{"compound": "orthorhombic MnNi", "space_group": "Cmmm", "method": "GGA-PBEsol", "remark": "doubtful", "K0 [GPa]": 169}
{"compound": "tetragonal YPt3Ge", "space_group": "P4mm", "method": "r²SCAN-L", "atomic volume [Å³ per atom]": 19.1}
{"compound": "Zn3SeTe2", "space_group": "Cc", "method": "HSE06", "calculated band gap Eg [eV]": 2.17}
{"compound": "tetragonal TaAg6Sb", "space_group": "P4/mmm", "method": "r²SCAN", "K0 [GPa]": 107}
{"compound": "BaHOBr", "space_group": "P63mc", "system": "on the lattice of SrHOBr", "method": "HSE06", "calculated band gap Eg [eV]": 6.32}
{"compound": "Zn4Be3Se3Te4", "space_group": "R3m", "method": "vdW-DF2", "hole effective mass (harmonic mean over directions) [mₑ]": 0.315}
{"compound": "Pb2SnZnTe4", "space_group": "P4/mmm", "system": "at 8 GPa", "method": "r²SCAN", "atomic volume [Å³ per atom]": 27.7}
{"compound": "cubic ZrRuCoAl", "space_group": "F-43m", "method": "r²SCAN", "formation energy per atom [eV/atom]": -0.64}